Calculated properties

crystal & space group & theory & maximum site-projected spin moment [Bohr magnetons] \\
\hline
tetragonal CsFeSb & No. 129 & HSE & 3.146 \\